1. MgNbPt2 (P4/mmm), neutral Nb vacancy, 32-atom cell, from the pure elements: hybrid DFT (HSE06) (remark: doubtful: it includes the strain energy of another functional's geometry) formation energy E_f 3.08 eV